First-principles data

## (100) MoNiSi surface [Pnma], 8.9 Å thick layer
r²SCAN results
surface energy per unit area: 3.02 J/m²

## (010) Ba₃Al₄ surface [Immm], 12.7 Å thick layer
DFT-LDA results
remark: doubtful: it includes the strain energy of another functional's geometry
surface energy per unit area: 0.78 J/m²

## Mg2Rh2Zn [P4/mbm], (100) surface, 12.9 Å film
HSE12s results
remark: doubtful: it includes the strain energy of another functional's geometry
surface energy per unit area: 1.66 J/m²

## Y4RhNi [C2/c], (001) surface, 10.1 Å film
GGA-PBEsol results
surface energy per unit area: 1.14 J/m²

## Co6Ni3Cu [Amm2], (110) surface, 7.6 Å film
GGA-PBEsol results
surface energy per unit area: 2.81 J/m²

## (101) Sc₅Au₄In surface [P4/mmm], 13.2 Å thick layer
GGA-PBEsol results
surface energy per unit area: 1.55 J/m²

## (10-10) trigonal lithium hexafluorozirconate surface, 12.9 Å thick layer
PET-MAD-S 1.6 (machine-learned potential) results
surface energy per unit area: 0.38 J/m²

## Ta10Nb3 [P-1], (010) surface, 16.2 Å film
GGA-PBEsol results
surface energy per unit area: 2.91 J/m²